Compound  Symmetry  System  Method  Remark  Surface energy γ [J/m^2]
Ba2PbF6  Immm  (0 0 1) facet, 19.2 Å film  r2SCAN  -  0.51
Sc3S2  R-3m  (11-20) facet, 5.3 Å film  r2SCAN  -  1.21
PtAg2Cu3  R3m  (11-20) surface, 6.8 Å film  PET-OMat-S (machine-learned potential)  -  1.26
HfNb2Sn  P21/m  (010) surface, 3.6 Å film  r2SCAN+D3(BJ)+SOC  doubtful: it includes the strain energy of another functional's geometry  2.28